Computed values

1. (111)-oriented Ti3Te surface in Pm-3m, d_slab = 11.8 Å: r2SCAN+SOC WF 3.84 eV
2. ZrIrCoZn in F-43m, (110) surface, 10.8 Å film: DFT-r2SCAN WF 4.35 eV
3. RhIr2Mg6, (0001) slab, slab thickness of about 8 Å, indexed in the ordered cell, Mg atoms nearest the surface replaced with Hg: HISS WF 4.18 eV
4. AuTa, (101) slab, ~8 Å slab cut parallel to {221} of the cubic parent structure, with Cu occupying the outermost Au sites: DFT-PBEsol WF 4.36 eV
5. (110)-oriented GaRu2W surface in P4/mmm, d_slab = 6.3 Å: DFT-HSE06 WF 4.85 eV
6. (100)-oriented PdMgSrSi2 surface in I-4m2, d_slab = 8.5 Å: DFT-HSE06 WF 3.43 eV
7. (11-20)-oriented GaZr4PN2 surface in P-6m2, d_slab = 8.3 Å: DFT-HSE06 WF 3.03 eV
8. (100)-oriented Cu4Ni3 surface in C2/m, d_slab = 5.4 Å: PBEsol+SOC WF 4.52 eV
9. AsTe2, (0001) slab, thickness: approx. 11 Å: DFT-PBEsol WF 5.12 eV
10. (010)-oriented Zn2Fe surface in Cmcm, d_slab = 13.9 Å: DFT-PBEsol WF 4.34 eV
11. (010)-oriented Sc5PS4 surface in Immm, d_slab = 10.3 Å: optB88-vdW WF 2.88 eV
12. (100)-oriented AlLa3O surface in Cmcm, d_slab = 5.7 Å: DFT-PBEsol WF 2.47 eV
13. (10-10)-oriented AlTi2 surface in P-62m, d_slab = 13.0 Å: SG4 WF 3.36 eV
14. (110)-oriented Zn3La2Ba surface in P4/mmm, d_slab = 10.7 Å: r2SCAN+SOC WF 2.75 eV
15. (010)-oriented CaBa5 surface in Amm2, d_slab = 6.4 Å: DFT-r2SCAN WF 2.38 eV
16. Sc6Cu5Zn in Cmmm, (010) surface, 13.7 Å film: DFT-PBEsol WF 3.59 eV
17. In2MgAs2, (10-10) slab, slab thickness of about 10 Å, indexed in the ordered cell, In atoms nearest the surface replaced with Ga: DFT-PBEsol WF 5.07 eV
18. (100)-oriented Bi2U surface in P4/nmm, d_slab = 8.8 Å: DFT (LDA) (remark: not the ground state; doubtful: the cells may differ in a second way, such as a distortion that only some of them made, so their differences needn't come from the stated change) WF 4.62 eV
19. CuWTi, (100) slab, slab thickness of about 8 Å, indexed in the ordered cell, Cu atoms nearest the surface replaced with Pt: DFT-PBEsol WF 4.16 eV
20. (111)-oriented SnZr3 surface in Pm-3m, d_slab = 10.2 Å: r2SCAN+SOC WF 4.16 eV
21. 4H-Ag in P63/mmc, (10-11) surface, 6.6 Å film: DFT-r2SCAN WF 4.41 eV [measured: Ag (phase not stated): work function 4.3 eV (vacuum work function)]
22. Pd6AuZn2, (010) film, about 11 Å thick ({001} on the underlying tetragonal axes), with Cu for the outermost Pd: DFT-r2SCAN WF 4.35 eV
23. NbW2TiO8, (010) slab, approximately 10 Å thick, indexed in the unit cell of the ordered structure: DFT-PBEsol WF 4.92 eV
24. (010)-oriented SnNiAuIn surface in C2/m, d_slab = 6.2 Å: vdW-DF-cx WF 4.32 eV